First-principles data

formula & symmetry & theory & remark & formation energy [eV atom⁻¹] \\
\hline
Ir2ZnB2 & I4/mmm & PET-OMat-S (machine-learned potential) & - & -0.28 \\
Al$_6$As$_3$NP$_2$ & Cm & GGA-PBE & doubtful: it includes the strain energy of another functional's geometry & -0.54 \\
CHf$_2$N$_3$Zr$_2$ & R$\bar{3}$m & r2SCAN+rVV10 & doubtful: it includes the strain energy of another functional's geometry & -1.86 \\
Pb3S2Se & P-3m1 & LDA & doubtful: it includes the strain energy of another functional's geometry & -0.56 \\